Simulation summary

crystal & symmetry & case & functional & result \\
\hline
RbKTeSe2 & Cmc21 & start: r²SCAN & GW (G0W0 from r2SCAN) & calculated electronic band gap 1.93 eV \\
pyrite-type CdSe$_{2}$ & Pa-3 & temperature: 300, grain: 50 & r2SCAN+rVV10 & max. principal κ$_{L}$ (300 K, BTE, r2SCAN) 1.70 W/mK; mean κ$_{lat}$ at 300 K with no phonon–isotope scattering (r2SCAN phonon BTE) 1.71 W/mK; four-phonon contribution to the total scattering rate of heat-carrying phonons at 300 K (BTE, r2SCAN) 11 %; thermal-conductivity-weighted median phonon mean free path at 300 K from r2SCAN BTE calculations 25.7 nm; κ$_{L}$/κ$_{L}$,bulk for 50 nm grains at 300 K (r2SCAN+vdW) 63 % \\
Cu1 Ni2 Si6 Tb1 & P4/nmm, tetragonal & - & r²SCAN & V/N 14.9 Å3/atom \\
In$_{2}$Mg$_{2}$SeS$_{4}$ & P-3m1 & - & HSE06 & calculated electronic band gap 1.23 eV \\